Simulation summary

- wurtzite AlN (P6₃mc, No. 186), complex of aluminum-site titanium and aluminum-site hafnium, charge -1, spin 3/2, about C1 symmetry, nucleus: Al with 4 N at 1.82 to 1.91 Å, 3.12 Å from the atom with the most spin: DD-PBE0 on HSE06 geometries (remark: the ground state is unsure) ²⁷Al nuclear quadrupole coupling constant (NQCC) -3.54 MHz, N↑ − N↓ in the atom's Voronoi cell 0.018 electrons